Calculated properties

At the r2SCAN+rVV10 level, a slab model of the monoclinic Hf₀.₅Zr₀.₅O₂ (011) surface (P21/c, free-standing, 8 cation layers) (ordering: alternating Hf/Zr planes, biaxial strain: -3%, adsorbates: none) (remark: not checked against measurements) shows a bulk stress σxx at the same strain (x along the 4.95 Å in-plane cell edge, tension positive) of -9.73 GPa, an in-plane normal stress of the equally strained bulk transverse to the 4.95 Å lattice vector (positive in tension) of -11.67 GPa, an abs(σxy) of the bulk at equal strain (x ∥ 4.95 Å cell edge, xy = film plane) of 1.64 GPa, a longitudinal surface stress along the 4.95 Å edge of the surface cell (negative if compressive) of 1.01 N/m, a τ⊥ (surface stress normal to the 4.95 Å cell edge, tension positive) of 6.35 N/m and a magnitude of the surface shear stress along the 4.95 Å cell edge of 1.09 N/m.